According to HSE06-D3(BJ)//r2SCAN+rVV10, the etch step (*Ge)GeF3 + H(g) → *Ge• + GeHF3(g) (H• breaking the last Ge-Ge back bond; once the site has reacted with 2 F2) on Ge(110):F with one F per top Ge (in-plane supercell area: 1.36 nm2) (remark: this method missed its lab check on barriers; a barrierless path may exist; its electronic state is in doubt; semilocal DFT tends to lower or remove radicals' barriers) has an activation barrier (from the adsorbed state) of 0.62 eV and a transition-state energy (relative to the separated reactants) of 0.60 eV.